Calculated properties

Task: estimate the PBEsol result for 2H-CSi (space group P6_3mc) (starting prototype: wurtzite).
Answer: total energy with respect to the R3m structure 2.99 meV per atom

Q: What does PBE give for ordered In0.5Al0.5N (space group I-42d)?
A: The total energy with respect to the R3m structure is -96.49 meV per atom.

Task: estimate the GFN1-xTB (tight binding) result for ordered Si0.5Sn0.5 (space group P6_3mc).
Answer: total energy with respect to the R3m structure 120.2 meV per atom

Task: estimate the PBE result for O3SrTi (space group Amm2) (remark: doubtful: it includes the strain energy of another functional's geometry).
Answer: total energy with respect to the R3m structure 0.09 meV per atom

Task: estimate the PBE+U result for BaO3Ti (space group Amm2).
Answer: total energy with respect to the R3m structure 0.16 meV per atom

Q: What does PBE+D3 give for BiSb (space group P6_3mc)?
A: The total energy with respect to the R3m structure is 179.8 meV per atom.

Task: estimate the AM05+U result for ordered Cd0.5Zn0.5S (space group P3m1) (remark: doubtful: it includes the strain energy of another functional's geometry).
Answer: total energy with respect to the R3m structure 1.04 meV per atom

Q: What does PW91 give for ordered Mg0.5Zn0.5O (space group P3m1) (remark: doubtful: it includes the strain energy of another functional's geometry)?
A: The total energy with respect to the R3m structure is -20.87 meV per atom.